Nd$_{4}$N$_{2}$Te$_{3}$ [Pnma] / r2SCAN+rVV10 / 5d-projected electron count per Nd site in the occupied bands: 1.7 / centroid of the occupied Nd 5d PDOS (E$_{VBM}$ = 0): -2.72 eV / 2p-projected electron count per N site in the occupied bands: 4.0 / centroid of the occupied N 2p PDOS (E$_{VBM}$ = 0): -2.39 eV / 5s-projected electron count per Te site in the occupied bands: 1.7 / centroid of the occupied Te 5s PDOS (E$_{VBM}$ = 0): -10.83 eV
TaV$_{2}$W$_{3}$Mo$_{6}$ [Cmmm] / r2SCAN / calculated E$_{gap}$: 0.00 eV